First-principles data

Crystal; Symmetry; Case; Theory; Remark; Result
ordered CaAl₀.₅Ga₀.₅TaO₅; C2; -; r2SCAN meta-GGA; -; "average nearest-neighbor distance around Al (CN = 4) 1.760 Å; average nearest-neighbor distance around Ga (CN = 4) 1.827 Å"
MgPd3Pt2; P-3m1; -; GGA-PBEsol; -; lowest ω_opt(Γ) (< 0 if imaginary) 86.42 cm^-1
InGa2Sb3; I-4m2; at 3 GPa; GGA-PBEsol; without LO-TO splitting; highest Γ-point phonon frequency 225 cm^-1
TiAg₂; P6/mmm; -; EAM (force field); -; "C44 16.20 GPa; Poisson's ratio (Voigt–Reuss–Hill average) 0.376; aggregate compressional wave velocity VP 4.388 km/s; transverse wave speed cT in a polycrystalline solid 1.957 km/s; Debye temperature from elastic wave velocities 251.9 K"
Heusler Co2MnGa; Fm-3m; +4.5% uniaxial strain along [111]; HSE06 hybrid DFT; doubtful; "strain energy Es 17.62 meV per atom; uniaxial tensile stress (negative in compression) 8.400 GPa"
Sb₂SSeTe; P2₁/m; -; r2SCAN+D3(BJ); without LO-TO splitting; highest Γ-point phonon frequency 266 cm^-1
MgCdZnO₃; P3̄m1; -3% uniaxial strain along [0001], other dimensions held; GGA-PBEsol; -; calculated minimum direct band gap 1.255 eV
Ti₂CuAl₃; R3̄m; +0.75% biaxial strain in the (11-20) plane; EAM (force field); doubtful: it relaxed to a cell whose proportions differ from the given one's by over 8%; lowest ω_opt(Γ) (< 0 if imaginary) -49.50 cm^-1
ZrNbAl₄; P6/mmm; -; vdW-DF-cx; doubtful: the cell and its end members may not have kept one structure; formation energy referenced to the P6/mmm phases of NbAl₂ and ZrAl₂ 36.81 meV per atom
SrAgZn2In; Imm2; -; r2SCAN+SOC; -; density of electronic states g(E) within roughly 0.2 eV on either side of the Fermi level 0.490 states/eV per atom
AuAg₃; I4/mmm; -; GGA-PBEsol; -; "e-ph resistivity at 300 K (I ∥ ab) 2.204 μΩ cm; phonon-limited resistivity along the c axis at 300 K 2.089 μΩ cm; total EPC strength λ 0.136; mean free path of electrons at 300 K 43.57 nm"
ordered Cd₀.₆₂₅Mg₀.₃₇₅Se₀.₅Te₀.₅; R3m; -; MACE-MPA-0 (machine-learned potential); -; lowest ω_opt(Γ) (< 0 if imaginary) 15.38 cm^-1